Task: estimate the SevenNet-l3i5 (machine-learned potential) result for ScGaF6 (space group R-3).
Answer: ΔE_f -3.34 eV per atom

Task: estimate the r2SCAN+rVV10 result for MgCu2Cl6 (space group C2/m).
Answer: ΔE_f -1.24 eV per atom

Q: What does DFT-PBEsol give for Rh5RuAl6 (space group Cmmm)?
A: The ΔE_f is -1.05 eV per atom.

Q: What does DFT-PBEsol give for Zr8Ir5RhFe2 (space group Cm)?
A: The ΔE_f is -0.65 eV per atom.

Q: What does DFT-PBEsol give for TiNiAl (space group P63/mmc)?
A: The ΔE_f is -0.52 eV per atom.

Q: What does DFT-r2SCAN give for La2Ir4GeSi3 (space group P-4m2)?
A: The ΔE_f is -1.07 eV per atom.

Task: estimate the MS-PBEl result for TiIrCoCu (space group F-43m).
Answer: ΔE_f -0.34 eV per atom

Task: estimate the DFT-PBEsol result for Zr6RuSe (space group P-1).
Answer: ΔE_f -0.32 eV per atom

Task: estimate the RPA@r2SCAN result for LiGe2 (space group R-3m) (remark: doubtful: it includes the strain energy of another functional's geometry).
Answer: ΔE_f -0.07 eV per atom

Q: What does DFT-HSE06 give for Ba2PtNiS6 (space group Fm-3m) (remark: doubtful: it includes the strain energy of another functional's geometry)?
A: The ΔE_f is -0.76 eV per atom.

Q: What does LAK give for TiAgCo2 (space group P4/mmm) (remark: doubtful: it includes the strain energy of another functional's geometry)?
A: The ΔE_f is 0.26 eV per atom.

Task: estimate the PET-MAD-S 1.6 (machine-learned potential) result for K2LiP (space group Cmcm).
Answer: ΔE_f -0.50 eV per atom

Task: estimate the TM result for HfZr2SnTe8 (space group P2/m) (remark: doubtful: it includes the strain energy of another functional's geometry).
Answer: ΔE_f -0.71 eV per atom

Q: What does DFT-HSE06 give for Ni4RhAl5 (space group P4/mmm) (remark: doubtful: it includes the strain energy of another functional's geometry)?
A: The ΔE_f is -0.86 eV per atom.

Q: What does DFT-PBEsol give for CaLaFe4Ge4 (space group P4/mmm)?
A: The ΔE_f is -0.43 eV per atom.

Task: estimate the DFT-r2SCAN result for VWTiHf2N5 (space group Imm2) (remark: doubtful: it includes the strain energy of another functional's geometry).
Answer: ΔE_f -1.40 eV per atom

Task: estimate the MACE-MPA-0 (machine-learned potential) result for RbTmO2 (space group R-3m).
Answer: ΔE_f -2.88 eV per atom

Task: estimate the PET-OMat-S (machine-learned potential) result for Rh4IrPtAl6 (space group P4/mmm).
Answer: ΔE_f -1.03 eV per atom

Task: estimate the DFT-r2SCAN result for Ga2CrTeO8 (space group Cmmm).
Answer: ΔE_f -1.80 eV per atom

Q: What does DFT-r2SCAN give for La2Ir4GaSi3 (space group P-4m2)?
A: The ΔE_f is -1.04 eV per atom.

Q: What does DFT-HSE06 give for Hg2Ga2S3Te (space group Pm) (remark: doubtful: it includes the strain energy of another functional's geometry)?
A: The ΔE_f is -0.28 eV per atom.

Task: estimate the r2SCAN-L result for ordered K0.25Na0.75I (space group Cmmm).
Answer: ΔE_f -1.59 eV per atom

Q: What does rMS-RPBEl give for Au2SnSb (space group P4/mmm)?
A: The ΔE_f is -0.15 eV per atom.

Task: estimate the RPA@r2SCAN result for ZrV2C2 (space group R-3m).
Answer: ΔE_f -0.57 eV per atom